Computed values

Calculations on La3BeTiS7 in P63 with r²SCAN yield a mean atoms-in-molecules (AIM) charge on La of 1.94 e, a mean atoms-in-molecules (AIM) charge on Be of 1.68 e, a mean atoms-in-molecules (AIM) charge on Ti of 1.66 e and a mean atoms-in-molecules (AIM) charge on S of -1.31 e.
Calculations on La2BiS in R-3m with r²SCAN+rVV10 yield a mean atoms-in-molecules (AIM) charge on La of 1.55 e, a mean atoms-in-molecules (AIM) charge on Bi of -1.57 e and a mean atoms-in-molecules (AIM) charge on S of -1.54 e.
With r²SCAN, we obtain for Au₃Ba in Pmmm, #47 a mean atoms-in-molecules (AIM) charge on Ba of 1.42 e and a mean atoms-in-molecules (AIM) charge on Au of -0.47 e.
Calculations on Ti2Pd8Au in C2/m with r²SCAN yield a mean atoms-in-molecules (AIM) charge on Ti of 1.57 e, a mean atoms-in-molecules (AIM) charge on Pd of -0.36 e and a mean atoms-in-molecules (AIM) charge on Au of -0.24 e.
With r²SCAN, we obtain for cubic perovskite F₃MgRb a mean atoms-in-molecules (AIM) charge on Rb of 0.89 e, a mean atoms-in-molecules (AIM) charge on Mg of 1.80 e and a mean atoms-in-molecules (AIM) charge on F of -0.90 e.
Calculations on Ca₆Ge₂Sn in Immm, #71 with r²SCAN yield a mean atoms-in-molecules (AIM) charge on Ca of 1.25 e, a mean atoms-in-molecules (AIM) charge on Sn of -2.42 e and a mean atoms-in-molecules (AIM) charge on Ge of -2.15 e.
Calculations on MgMn₂Na₂O₆ in C2/m, #12 with r²SCAN+U yield a mean atoms-in-molecules (AIM) charge on Na of 0.88 e, a mean atoms-in-molecules (AIM) charge on Mg of 1.74 e, a mean atoms-in-molecules (AIM) charge on Mn of 1.98 e and a mean atoms-in-molecules (AIM) charge on O of -1.24 e.
Calculations on ordered K₁.₅Li₀.₅Te in Ibam, #72 with r²SCAN+rVV10 yield a mean atoms-in-molecules (AIM) charge on K of 0.77 e, a mean atoms-in-molecules (AIM) charge on Li of 0.88 e and a mean atoms-in-molecules (AIM) charge on Te of -1.60 e.